Simulation summary

When HgMn₃Se₃Te in P3m1 (alternating spin-up and spin-down (112̄0) planes) is calculated with GGA-PBEsol, the largest atomic spin magnetic moment is 4.119 μ_B and the energy difference ΔE with respect to the ferromagnetically initialised state is -199.8 meV per Mn atom.
When CrPtF₆ in P1̄ (in the ferromagnetic phase) is calculated with GGA-PBEsol, the largest atomic spin magnetic moment is 2.228 μ_B.
We ran rev-vdW-DF2 on MnN₂O₂ in P3̄m1 and found that its largest atomic spin magnetic moment is 2.864 μ_B.
We ran HSEsol on CaNiO2 in Pmmn (at 2 GPa) and found that its largest atomic spin magnetic moment is 1.718 μ_B.
We ran r2SCAN+rVV10 on CdMoF₆ in R3̄ and found that its largest atomic spin magnetic moment is 1.277 μ_B.
When MgZnPbMnO6 in R3 is calculated with HSE06 hybrid DFT, the largest atomic spin magnetic moment is 2.990 μ_B.
We ran TASK on H₄MnAs₃NS₆ in R3 (ε_biax = +2.25% in the (0001) plane) and found that its largest atomic spin magnetic moment is 4.563 μ_B.
We ran GGA-PBEsol on Ba₂GaFe₃O₈ in P3 (remark: not the ground state) and found that its largest atomic spin magnetic moment is 3.663 μ_B.